## cubic TaGaO4 [F-43m]
mBEEF results
m_e*: 0.74 mₑ

## triclinic Y4SeS5 [P-1]
GGA-PBEsol results
remark: doubtful
m_e*: 0.42 mₑ

## CdZn3SeTe3 [Amm2]
HSE03 results
m_e*: 0.12 mₑ

## BGa2As2Sb [P3m1]
r²SCAN results
m_e*: 0.20 mₑ

## orthorhombic MgCdBaTe3 [Cmcm]
r²SCAN results
m_e*: 0.29 mₑ

## rhombohedral LuCsTeSe [R3m]
r²SCAN results
m_e*: 0.46 mₑ

## monoclinic Zn2Hg2STe2Se [Pm]
HSE results
m_e*: 0.08 mₑ

## InGa5P6 [R3]
r²SCAN results
m_e*: 0.18 mₑ

## rhombohedral AlCdSbS [R3m]
r²SCAN results
m_e*: 0.16 mₑ

## rhombohedral VTl3Se3S [R3m]
GGA-PBEsol results
remark: doubtful
m_e*: 1.35 mₑ

## tetragonal AlAg2BS4 [I-4]
LDA results
m_e*: 0.22 mₑ

## trigonal Ga2Ca2Se5 [P-3m1]
r2SCAN+D3(BJ) results
m_e*: 0.14 mₑ

## CaMg2PAs [P3m1]
GLLB-SC results
m_e*: 0.42 mₑ

## rhombohedral Al5InN4As2 [R3]
LDA results
m_e*: 0.21 mₑ

## monoclinic MgHgCd2SSe3 [Pm]
HISS results
m_e*: 0.14 mₑ

## HfTeHBr [R3m]
r2SCAN+D3(BJ) results
m_e*: 0.54 mₑ